Crystal & Symmetry & System & Functional & Calculated band gap [eV] \\
\hline
InTeI & P-1 & - & HSE06+D3(BJ) & 1.78 \\
BeMg3SeTeS2 & Cm & +0.8% uniaxial strain along [010] & DD-r2SCANH+SOC & 4.13 \\